Calculated properties

3C-SiC, O interstitial (O(i)), charge state 0, defect concentration 1×10²⁰ cm⁻³, T = 300 K, within the RTA / HSE06 (partly with r²SCAN force constants) + T-matrix and Boltzmann transport (remark: the same calculation in r2SCAN missed its lab check; from a small supercell, whose images affect the defect strongly; rough, as an atom is too loosely held to be harmonic) / frequency up to which the spectral thermal conductivity integrates to 50% of κ_lat 4.0 THz / phonon mean free path (MFP) at which cumulative κ reaches 50% of the total 700 nm